Calculated properties

We ran PBE+D3(BJ) on monoclinic Hf5S6Se2Te2 (Cm) (under uniaxial strain of +2% in the [100] direction, other dimensions fixed) and found that its mean distance to the closest neighbouring atom is 2.591 Å, its shortest Hf–neighbor distance in the first coordination shell is 2.510 Å and its maximum first-shell Hf–neighbour separation r_max is 2.897 Å. We ran rev-vdW-DF2 on orthorhombic SnSiSe2F2 (Pmn21) (at the lattice parameters of SnSiS2F2) and found that its mean distance to the closest neighbouring atom is 2.073 Å and its Se-site bond distance averaged over the first neighbor shell is 2.345 Å. When monoclinic WO3 (P21/c) (+1.8% [100]/[010] shear strain) is calculated with DFT (PBE) (remark: doubtful: the cell may not be fully relaxed), the mean distance to the closest neighbouring atom is 1.814 Å, the shortest W–neighbor distance in the first coordination shell is 1.788 Å and the maximum first-shell W–neighbour separation r_max is 2.144 Å. When CdZnSn4O10 (Amm2) (on the lattice of MgZnSn4O10) is calculated with r2SCAN meta-GGA, the mean distance to the closest neighbouring atom is 2.007 Å and the mean Cd-site bond distance (CN = 6) is 2.254 Å.